Simulation summary

Calculations on wurtzite ZnO with gallium substituted on 8.33% of cation sites and a compensating cation-vacancy concentration of 4.17% of cation sites (zero external stress, single Zn42Ga4O48 SQS cell, concerted ferroelectric switching via layered hexagonal geometry) with r²SCAN (remark: the same calculation in r2SCAN+rVV10 missed its lab check; real films switch at far lower fields) yield an intrinsic coercive field from the maximum slope of the switching path, forward of 16.9 MV/cm and an Ec (intrinsic, max. path slope, backward) of 15.6 MV/cm.
Calculations on a Ga atom (with a share of the trapped electrons; neighbours O at 1.91, 1.91 and 1.92 Å; nearest metal Ga at 2.53 Å; 1.49 Å from the defect) at an O vacancy with one H 3.0 Å away (charge -1; as H on metal; the missing O was bonded to 3 Ga; the metals nearest to the vacant site are Ga at 1.5 Å, Ga at 1.8 Å, Ga at 2.3 Å, Ga at 3.2 Å and Ga at 3.5 Å) in amorphous-phase Ga2O3 with r²SCAN (remark: such values missed their lab check; a learned potential made the glass; metals trap two of the electrons) yield a ⁷¹Ga quadrupole coupling constant (C_Q) of -24.2 MHz and a ηQ of 0.20.
Calculations on the reaction Rh(MeCp)(chd)* + O* → Rh(MeCp)* + cyclo[CH(O)CH2CH2CHCHCH]* on Rh(111) (chd: 1,3-cyclohexadiene) with harmonic transition-state theory on r²SCAN+rVV10//rev-vdW-DF2 (remark: the same calculation in rev-vdW-DF2 missed its lab check on barriers; only an estimate, as no saddle converged; the slab's lower magnetic state isn't used; further bonds break past the saddle) yield a log₁₀(k1/s⁻¹), forward step, per site with θ = 1 for each adsorbed reactant, T = 200 °C of -7.6, a log₁₀(k1/s⁻¹), forward step, per site with θ = 1 for each adsorbed reactant, T = 300 °C of -4.3, a log₁₀(k1/s⁻¹), forward step, per site with θ = 1 for each adsorbed reactant, T = 400 °C of -1.9 and a common logarithm of the rate constant of the back reaction in s⁻¹ per site, at 300 °C and unit coverages of -18.9.
Calculations on N diffusion in bulk hcp Ti with r²SCAN (remark: this method missed its lab check) yield a diffusion activation energy Q, including any defect formation of 2.50 eV.
With LAK on r²SCAN geometries, we obtain for a Zn atom (with a share of the trapped electrons; neighbours O at 1.92 and 1.98 Å; nearest metal Zn at 2.40 Å; 2.07 Å from the defect) at an O vacancy holding one H (charge -1; as H on metal; the missing O was bonded to 1 In and 3 Zn; nearest metals Zn at 1.9 Å, Zn at 2.1 Å, In at 2.3 Å, Zn at 2.4 Å and Zn at 2.8 Å) in a-InZnO (In:Zn = 1:2) (remark: such values missed their lab check; a learned potential made the glass; it may ionize in a larger cell; metals trap two of the electrons, and in HSE06 such forms are almost never as stable as charge +1) a C_Q (e²qQ/h) of ⁶⁷Zn of 46.0 MHz and a ηQ of 0.31.
With r²SCAN, we obtain for a nearest-neighbor Li_i–Sn_Hf pair in monoclinic HfO2 (P21/c, no. 14) (μ_tot(q = 0) = 1 μB, μ_tot(q = -1) = 0 μB, q = 0 in a metastable atomic configuration) (remark: one charge is never the lowest (negative U); such barriers missed their lab check, and real ones can be far lower) a classical electron capture barrier at charge 0 from the configuration coordinate diagram of 0.02 eV and an electron capture barrier from Marcus theory (initial charge state 0) of 0.01 eV.
With r²SCAN with HSE06 band edges, we obtain for a Ru_i center in Dy2O3 (Ia-3, no. 206) (under the most favourable growth conditions for the dopant, Δμ_Ru = 0 eV relative to the elemental phase) (remark: a lower state may be missing; the guest's 4f shell is frozen; not checked against measurements) a defect formation energy at the valence band maximum (q = +2) of -2.45 eV, a defect formation energy at the valence band maximum (q = +1) of 1.16 eV, a defect formation energy at the valence band maximum (q = 0) of 5.29 eV, a defect formation energy at the valence band maximum (q = -1) of 10.13 eV, a defect formation energy at the valence band maximum (q = -2) of 14.75 eV and a formation energy (EF = Eg/2) of 3.01 eV.
With B3LYP-D4/C-PCM, we obtain for the first transition state in the aqueous cleavage of the Ti-N bond of Ti(OH)3-NHTi(OH)3 (a cluster model of the oxidised surface of a nitride of Ti) by H2O2 (keeping its O-O bond) (3 further explicit waters, etchant at 1 mol/L, a path on which the metal first binds the new group; at this point: Ti-O forms) an absolute value of the imaginary frequency of 79 cm^-1.
With HSE06 ΔSCF on r²SCAN+rVV10 geometries, we obtain for an N atom (bonded to N and O) of intact adsorbed N2O on bare anatase TiO2(101) (coverage 0.86 per nm²) (remark: not checked against measurements; less sure, as electrons probably drifted into a level that the hole pulls down) a core-level N 1s binding-energy shift (relative to N bonded to N and O in gaseous N2O) of -1.08 eV.
Calculations on adsorbed SiH2Cl2 → adsorbed SiH2Cl + adsorbed Cl on Ni/Si-terminated NiSi(111) bearing 1.9 Me-amd ligands per nm² (1.54 nm² cell, Me-amd: N,N'-dimethylacetamidinate) with harmonic transition-state theory on r²SCAN+rVV10//rev-vdW-DF2 (remark: the same calculation in rev-vdW-DF2 missed its lab check on clean surfaces' barriers; the search may have missed a lower arrangement of the layer; getting through the layer probably has a higher barrier; an earlier saddle may be higher) yield a log10 of the unblocked reaction probability per gas-surface encounter at 300 °C (no blocking by the layer) of 0.0.
Calculations on the recoil ejection of H from the surface of β-Si3N4(0001) slab carrying 6.0 OH and 6.0 NH per square nanometer (H atom 0.69 Å below the topmost atom, with 1 H-N bond to the surface, 5.403 eV recoil along the outward surface normal, 1.50 nm² cell, 0 K, single trajectory) with r²SCAN molecular dynamics yield an E_kin,⊥ of the H atom at 1.77 fs of 3.70 eV, an E_kin,⊥ of the H atom at 4.14 fs of 1.41 eV, an E_kin,⊥ of the H atom at 8.88 fs of 0.30 eV, an E_kin,⊥ of the H atom at 15.84 fs of 0.22 eV, an E_kin,⊥ of the H atom at 24.07 fs of 0.25 eV and an E_kin,⊥ of the H atom at 31.26 fs of 0.24 eV.
Calculations on 2D SnSiS2 (SnS prototype), top Si+S, bottom Sn+S (relaxed from a polar initial structure) with r²SCAN+rVV10 (remark: not checked against measurements; another form is lower than the polar one) yield an effective charge from the dipole moment per metal atom divided by its polar displacement of 3.9 e.
Calculations on CHOH adsorbed on Mo(110) with a precoverage of 4.5 N(CH3)2 nm⁻² (A = 1.12 nm²) with optB88-vdW//rev-vdW-DF2 (remark: the same calculation in rev-vdW-DF2 missed its lab check on clean surfaces) yield a formation energy w.r.t. CH4(g) + H2O(g) + H2(g) of 1.22 eV.
Calculations on gaseous ZnEtBr (name: bromo(ethyl)zinc) with binary-encounter-Bethe (BEB) theory on G0W0 levels//ωB97X-D3(BJ) (remark: not checked against measurements) yield a Maxwellian-averaged ionization rate coefficient at an electron temperature of 2 eV of 3.7e-16 m³/s, a Maxwellian-averaged ionization rate coefficient at an electron temperature of 3 eV of 3.1e-15 m³/s, a Maxwellian-averaged ionization rate coefficient at an electron temperature of 5 eV of 1.9e-14 m³/s and a Maxwellian-averaged ionization rate coefficient at an electron temperature of 10 eV of 9.7e-14 m³/s.
With rev-vdW-DF2, we obtain for atomic I overlayer on the Al-Ru co-terminated (110) face of RuAl (A = 1.01 nm²) a WF at 3.9 per nm² of 4.64 eV, an average QTAIM (Bader) charge per adsorbate at 3.9 nm⁻² of -0.23 e, a WF at 4.9 per nm² of 4.63 eV, an average QTAIM (Bader) charge per adsorbate at 4.9 nm⁻² of -0.27 e, a WF at 5.9 per nm² of 4.73 eV and an average QTAIM (Bader) charge per adsorbate at 5.9 nm⁻² of -0.21 e.
With HSE, we obtain for an O vacancy with added N near the interface of La-doped HfO2/SiO2 on Si(001) (0.2 Å into the amorphous HfO2 from interface 2, the first interface of SiO2 with HfO2) (remark: one site in one model) a net spin polarization N↑ − N↓ in charge state -1 of 0.00 Bohr magnetons, a length of the shortest bond formed by the N atom, with Si, charge state -1 of 1.642 Å and a net atomic charge on the N atom from IAO population analysis, charge state -1 of -0.94 e.
With r²SCAN, we obtain for an O atom (bonded to 1 In and 2 Ga at 1.87 to 2.06 Å) in amorphous phase of In-Ga-Zn-O with 1:4:1 cation stoichiometry (pristine, quenched model 4) (remark: such values missed their lab check; a learned potential made the glass) a ¹⁷O NMR quadrupolar coupling parameter C_Q of 4.08 MHz and a ηQ of 0.75.
Calculations on the reaction AlI3* → AlI2* + I* on Al-terminated γ-TiAl(110) precovered with 8.8 CH3 per nm² (A = 1.37 nm²) with harmonic transition-state theory on r²SCAN+rVV10//rev-vdW-DF2 (remark: the same calculation in rev-vdW-DF2 missed its lab check on clean surfaces' barriers; the layer has a lower arrangement that the search missed; the barrier may be too high, as the path starts above the reactants' lowest state; the saddle has no imaginary mode on a rigid slab; the surface itself rearranges; the search may have missed a lower arrangement of the layer; may include a further rebuilding of the surface; the layer is metastable; the slab's lower magnetic state isn't used; may be too fast, as any rise to the separated fragments isn't counted) yield a log10 of the unblocked reaction probability per gas-surface encounter at 300 °C (no blocking by the layer) of -1.5.
Calculations on Sb on Si's site next to Zn on Si's site in diamond cubic Si (Fd-3m) (in its lowest form at each charge) with r²SCAN yield a lowest principal value of the force dipole tensor at defect charge q = 0 (positive when it dilates the crystal) of 3.4 eV, an intermediate eigenvalue of the elastic dipole tensor in charge state 0 (positive for lattice expansion) of 9.6 eV and an elastic dipole tensor, max. principal value (q = 0, > 0 for expansion) of 10.5 eV.
Calculations on the reaction of [Ba(C2H7O7P2)(H2O)6]⁺ with H2O in water to give [Ba(C2H6O7P2)(H2O)7] and H⁺ (ligand, in any protonation state: 1-hydroxyethane-1,1-diphosphonate) with LC-ωPBE-D3(BJ)/SMD//B3LYP-D4 with no outer waters and a literature proton hydration energy (remark: the same calculation in ωB97M-V/SMD missed its lab check; the method's mean absolute error on like measurements is 4.1 log units) yield an acid ionization constant (pK_a) at 25 °C of 4.8.
Calculations on a layer of N adatoms on Si-terminated NbSi2(10-12) (9.8 N/nm²) with RPBE on rescaled rev-vdW-DF2 geometries (remark: the same calculation in rev-vdW-DF2 missed its lab check on pure metals; the layer reconstructs the surface, and other reconstructions may be lower) yield a mean adsorption energy per N atom, N taken from gaseous NH3 minus 3/2 H2, negative if exothermic of 0.42 eV.
With r²SCAN ΔSCF, we obtain for a hydroxyl's O at interstitial H (charge -1; with two electrons trapped on metals) in a-GaZnO (Ga:Zn = 1:1) (remark: a learned potential made the glass; some sites may ionize in a larger cell; most sites include a lasting rearrangement of the glass) a 1σ of the O 1s CLS (N = 33 sites) of 0.44 eV.
With rev-vdW-DF2, we obtain for the Langmuir–Hinshelwood step MoF5* + Si* → MoF4* + SiF* on Si-precovered (16.9 Si per nm²), Si-terminated tetragonal MoSi2(112) (A = 1.24 nm²) (remark: this method missed its lab check on clean surfaces' barriers; the layer has a lower arrangement that the search missed; the surface itself rearranges; the layer rearranges into a lower form than its reference; the clean surface was searched harder than the layer) a ΔEa,app (covered − clean), with gas-phase reference states of 0.96 eV.
With GGA-PBEsol, we obtain for an Si-site Cu substitution at the coincidence interface joining tetragonal WSi2(110) to Si-terminated 3C-SiC(111) (one solute per 0.71 nm² of interface, lattice-matched at 4:9 surface cells with a 0.2° twist, mismatch strain of -1.7% and -2.5% taken up by SiC) (remark: not checked against measurements; an idealized interface, with no sites tried inside the SiC) a minimum segregation energy over all sites, relative to a substitutional site in bulk WSi2 (negative if bound) of 0.17 eV.